| compound | space group | case | method | remark | result |
|---|---|---|---|---|---|
| alpha-Mg₂V₂O₇ | - | uniaxial [010] strain of -2% | HSE06 | - | lowest optical phonon at the zone centre (negative if imaginary) 119.5 cm⁻¹ |
| Au₂InSn | No. 6 | ordering with Pm symmetry, 0% of pairs unlike | PET-OMat-S (machine-learned potential) | - | volume 23.9 Å³/atom |
| Li₂CaMgCl₆ | No. 146 | - | r2SCAN | without LO-TO splitting | highest zone-center phonon frequency 316 cm-1 |
| TaWNb₂Si₄As₄ | No. 107 | - | r2SCAN | - | volume 15.9 Å³/atom |